* MnFeNi in I4mm, No. 107: MEAM (force field) stiffness matrix element C44 69.59 GPa
* rhombohedral cadmium metastannate: SevenNet-0 (machine-learned potential) stiffness matrix element C44 27.96 GPa, Poisson's ratio (Hill) 0.365, speed of sound (longitudinal, polycrystalline) 5.213 km s⁻¹, vt (polycrystal) 2.404 km s⁻¹, Debye characteristic temperature from elastic data 337.8 K [experiment: CdSnO3 (perovskite structure, Pnma): longitudinal speed of sound = 6.33 km/s (polycrystal), transverse speed of sound = 3.38 km/s (polycrystal)]
* Zn3SeTe2 in P3m1, No. 156: Stillinger-Weber (force field) stiffness matrix element C44 25.24 GPa, Poisson's ratio (Hill) 0.321, speed of sound (longitudinal, polycrystalline) 4.398 km s⁻¹, vt (polycrystal) 2.259 km s⁻¹, Debye characteristic temperature from elastic data 252.8 K
* Cs6OBrCl3 in R-3c, No. 167: PBEsol stiffness matrix element C44 5.84 GPa, max. Γ phonon freq. (computed cell) 224.1 cm⁻¹, ΔE_mix vs. R-3c Cs6OCl4 and R-3c Cs6OBr4 5.763 meV/atom, Poisson's ratio (Hill) 0.272, speed of sound (longitudinal, polycrystalline) 2.266 km s⁻¹, vt (polycrystal) 1.269 km s⁻¹